| compound | symmetry | functional | elastic stiffness C44 [GPa] | elastic stiffness C55 [GPa] | elastic stiffness C66 [GPa] | elastic stiffness C15 [GPa] | elastic stiffness C25 [GPa] | elastic stiffness C35 [GPa] |
|---|---|---|---|---|---|---|---|---|
| monoclinic rubidium iron oxide (Rb<sub>4</sub>Fe<sub>2</sub>O<sub>5</sub>) | C2/c | r2SCAN+U | 16.8 | 26.4 | 16.0 | -5.8 | 1.9 | 3.6 |